DFT results

We ran r²SCAN with spin–orbit coupling on BiSrO3 (C2/m, no. 12) (remark: The undoped crystal's own electrons and holes change the coefficient by 10 μV/K or more up to 10¹⁸ per cm³ at 600 K and up to 10¹⁹ at 900 K, and the second set's often at heavier doping and lower temperature too. Those values, of which some even have their sign reversed, hang on the gap, and on giving electrons and holes the same relaxation time. r2SCAN usually makes a gap too narrow. HSE06 gives these bands a gap of 0.97 eV) and found that its Seebeck coefficient along the maximum-conductivity direction at zero doping and T = 300 K is -483 uV/K, its Seebeck coefficient along the maximum-conductivity direction at zero doping and T = 600 K is -244 uV/K, its Seebeck coefficient along the maximum-conductivity direction at zero doping and T = 900 K is -176 uV/K, its intrinsic Seebeck coefficient along the second most conductive axis at 300 K is 56 uV/K, its intrinsic Seebeck coefficient along the second most conductive axis at 600 K is 42 uV/K and its intrinsic Seebeck coefficient along the second most conductive axis at 900 K is 15 uV/K.

When Sb2S3O12 (R-3, no. 148) is calculated with r²SCAN, the highest phonon frequency ω_max is 1276 cm-1 and the highest longitudinal-optic mode frequency at the Brillouin zone centre is 1275 cm-1.